Computed values

Co on Si's site near the interface of pseudomorphic Si0.75Ge0.25 on Si(001), 2.1 Å into the Si0.75Ge0.25 from interface 1, site bonded to 4 Si
functional: HSE
remark: one site in one model; shallow levels aren't counted
stable charge with the Fermi level at the VBM of Si0.75Ge0.25: 0.00 e
stable charge with the Fermi level at the CBM of Si0.75Ge0.25: -2 e